{"compound": "cyclic CH2CH2CH2CH2CH2CH2CHCH adsorbed on the Rh(211) surface", "method": "rev-vdW-DF2", "zero-point energy change on adsorption [eV]": -0.02, "net Bader charge on the adsorbate [e]": -0.02, "work function change on adsorption (one adsorbate per 1.07 nm²) [eV]": -0.86, "highest harmonic wavenumber of the adsorbate [cm-1]": 3002}
{"compound": "C2H6* on Al/Rh-terminated RhAl(110)", "method": "rev-vdW-DF2", "zero-point energy change on adsorption [eV]": -0.01, "net Bader charge on the adsorbate [e]": -0.02, "work function change on adsorption (one adsorbate per 1.01 nm²) [eV]": -0.28, "highest harmonic wavenumber of the adsorbate [cm-1]": 3013}
{"compound": "EtCpH/Ru(10-11)", "system": "EtCpH: 1-ethylcyclopentadiene", "method": "rev-vdW-DF2", "zero-point energy change on adsorption [eV]": -0.1, "net Bader charge on the adsorbate [e]": -0.54, "work function change on adsorption (one adsorbate per 0.93 nm²) [eV]": -1.23, "highest harmonic wavenumber of the adsorbate [cm-1]": 3045}
{"compound": "CpH adsorbed on Ir(111)", "method": "rev-vdW-DF2", "zero-point energy change on adsorption [eV]": 0.05, "net Bader charge on the adsorbate [e]": -0.12, "work function change on adsorption (one adsorbate per 1.03 nm²) [eV]": -0.92, "highest harmonic wavenumber of the adsorbate [cm-1]": 3081}
{"compound": "Si-terminated hexagonal MoSi2(10-11) with adsorbed SiBr3CH3", "method": "rev-vdW-DF2", "zero-point energy change on adsorption [eV]": 0.01, "net Bader charge on the adsorbate [e]": -0.02, "work function change on adsorption (one adsorbate per 1.07 nm²) [eV]": -0.16, "highest harmonic wavenumber of the adsorbate [cm-1]": 3035}
{"compound": "Mo((CH3)3CN)2(N(CH3)2)2 adsorbed on Mo(111)", "method": "rev-vdW-DF2", "remark": "some starts fell apart, so it may be short-lived", "zero-point energy change on adsorption [eV]": -0.03, "net Bader charge on the adsorbate [e]": -2.03, "work function change on adsorption (one adsorbate per 1.55 nm²) [eV]": -1.17, "highest harmonic wavenumber of the adsorbate [cm-1]": 3104}
{"compound": "CH3CH(CH3)OH adsorbed on the (110) facet of Al3Ti with Al as the terminating layer", "method": "rev-vdW-DF2", "zero-point energy change on adsorption [eV]": 0.03, "net Bader charge on the adsorbate [e]": -0.12, "work function change on adsorption (one adsorbate per 1.4 nm²) [eV]": -0.80, "highest harmonic wavenumber of the adsorbate [cm-1]": 3542}
{"compound": "HF–NiSi(010) adsorption system (nickel/silicon surface termination, Miller indices in the b < a < c setting)", "method": "rev-vdW-DF2", "zero-point energy change on adsorption [eV]": 0.02, "net Bader charge on the adsorbate [e]": -0.09, "work function change on adsorption (one adsorbate per 1.16 nm²) [eV]": 0.23, "highest harmonic wavenumber of the adsorbate [cm-1]": 3482}
{"compound": "AlH3(N(CH3)3) adsorbed on Al-terminated γ-TiAl(110)", "method": "rev-vdW-DF2", "zero-point energy change on adsorption [eV]": 0.04, "net Bader charge on the adsorbate [e]": -1.25, "work function change on adsorption (one adsorbate per 1.37 nm²) [eV]": -1.29, "highest harmonic wavenumber of the adsorbate [cm-1]": 3055}
{"compound": "iPr-dad adsorbed on Si-terminated NiSi2(111)", "system": "iPr-dad: 1,4-diisopropyl-1,4-diazabutadiene", "method": "rev-vdW-DF2", "zero-point energy change on adsorption [eV]": 0.05, "net Bader charge on the adsorbate [e]": -1.41, "work function change on adsorption (one adsorbate per 1.54 nm²) [eV]": -0.55, "highest harmonic wavenumber of the adsorbate [cm-1]": 3026}
{"compound": "Al(CH3CH(CH2)CH3)2(iPr-amd) adsorbed on Al-terminated θ-CuAl2(001)", "system": "iPr-amd: N,N'-diisopropylacetamidinate", "method": "rev-vdW-DF2", "zero-point energy change on adsorption [eV]": -0.02, "net Bader charge on the adsorbate [e]": -0.18, "work function change on adsorption (one adsorbate per 1.83 nm²) [eV]": -0.16, "highest harmonic wavenumber of the adsorbate [cm-1]": 3019}
{"compound": "CH3I adsorbate on an ε-TaN(10-11) slab with N termination", "method": "rev-vdW-DF2", "zero-point energy change on adsorption [eV]": 0, "net Bader charge on the adsorbate [e]": -0.16, "work function change on adsorption (one adsorbate per 1.12 nm²) [eV]": -0.48, "highest harmonic wavenumber of the adsorbate [cm-1]": 3109}
{"compound": "adsorbed CH3Br on Si-terminated C54-TiSi2(111)", "method": "rev-vdW-DF2", "zero-point energy change on adsorption [eV]": 0.01, "net Bader charge on the adsorbate [e]": -0.03, "work function change on adsorption (one adsorbate per 1.36 nm²) [eV]": -0.44, "highest harmonic wavenumber of the adsorbate [cm-1]": 3106}
{"compound": "SiClF3 adsorbed on the (111) facet of CoSi2 with Si as the terminating layer", "method": "rev-vdW-DF2", "zero-point energy change on adsorption [eV]": 0.02, "net Bader charge on the adsorbate [e]": -0.05, "work function change on adsorption (one adsorbate per 1.12 nm²) [eV]": 0.01, "highest harmonic wavenumber of the adsorbate [cm-1]": 961}
{"compound": "SiI4 on the Ru/Si-terminated CsCl-type RuSi(110) surface", "method": "rev-vdW-DF2", "remark": "a pose with a barely broken bond is lower; some starts fell apart, so it may be short-lived", "zero-point energy change on adsorption [eV]": 0.01, "net Bader charge on the adsorbate [e]": -0.01, "work function change on adsorption (one adsorbate per 0.97 nm²) [eV]": -0.59, "highest harmonic wavenumber of the adsorbate [cm-1]": 371}
{"compound": "Al[CH3CH(CH2)CH3]2Br adsorbate on the Al-terminated Al3Ta(110) slab", "method": "rev-vdW-DF2", "remark": "some starts fell apart, so it may be short-lived", "zero-point energy change on adsorption [eV]": -0.01, "net Bader charge on the adsorbate [e]": -0.85, "work function change on adsorption (one adsorbate per 1.86 nm²) [eV]": -0.05, "highest harmonic wavenumber of the adsorbate [cm-1]": 3000}
{"compound": "HCHO adsorbed on Al/Co-terminated CoAl(110)", "method": "rev-vdW-DF2", "zero-point energy change on adsorption [eV]": 0.04, "net Bader charge on the adsorbate [e]": -1.02, "work function change on adsorption (one adsorbate per 0.91 nm²) [eV]": -0.28, "highest harmonic wavenumber of the adsorbate [cm-1]": 2948}
{"compound": "C2H4 on W(110)", "method": "rev-vdW-DF2", "zero-point energy change on adsorption [eV]": -0.04, "net Bader charge on the adsorbate [e]": -0.82, "work function change on adsorption (one adsorbate per 1.14 nm²) [eV]": -0.45, "highest harmonic wavenumber of the adsorbate [cm-1]": 2984}
{"compound": "SiI2 adsorbed on Si-terminated IrSi(011) (axes b < a < c)", "method": "rev-vdW-DF2", "zero-point energy change on adsorption [eV]": 0.04, "net Bader charge on the adsorbate [e]": 0.51, "work function change on adsorption (one adsorbate per 1.57 nm²) [eV]": -0.11, "highest harmonic wavenumber of the adsorbate [cm-1]": 427}
{"compound": "cyclo[CH(SiCl3)CHCHCHCH] adsorbed on Sc/Si-terminated ScSi(010) (axes c < a < b)", "method": "rev-vdW-DF2", "remark": "some starts fell apart, so it may be short-lived", "zero-point energy change on adsorption [eV]": -0.11, "net Bader charge on the adsorbate [e]": -1.19, "work function change on adsorption (one adsorbate per 1.16 nm²) [eV]": 0.30, "highest harmonic wavenumber of the adsorbate [cm-1]": 3141}
{"compound": "SiBr3Cl adsorbed on the (10-12) facet of TaSi2 with Si as the terminating layer", "method": "rev-vdW-DF2", "zero-point energy change on adsorption [eV]": 0.02, "net Bader charge on the adsorbate [e]": -0.03, "work function change on adsorption (one adsorbate per 1.53 nm²) [eV]": -0.08, "highest harmonic wavenumber of the adsorbate [cm-1]": 563}
{"compound": "NO on Ni(111)", "method": "rev-vdW-DF2", "zero-point energy change on adsorption [eV]": 0.07, "net Bader charge on the adsorbate [e]": -0.53, "work function change on adsorption (one adsorbate per 0.85 nm²) [eV]": 0.22, "highest harmonic wavenumber of the adsorbate [cm-1]": 1482}
{"compound": "CH3CH2CH3 on δ-Ni2Si(100), Ni-terminated, in the b < a < c axis setting", "method": "rev-vdW-DF2", "zero-point energy change on adsorption [eV]": -0.01, "net Bader charge on the adsorbate [e]": 0.02, "work function change on adsorption (one adsorbate per 1.05 nm²) [eV]": -0.65, "highest harmonic wavenumber of the adsorbate [cm-1]": 3026}